Simulation summary

formula; symmetry; method; remark; ΔH_mix relative to SrCu5 (P6/mmm) and SrZn5 (P6/mmm) [meV/atom]
hexagonal Cu2SrZn3; P6/mmm; PW91; doubtful: it includes the strain energy of another functional's geometry; -29.54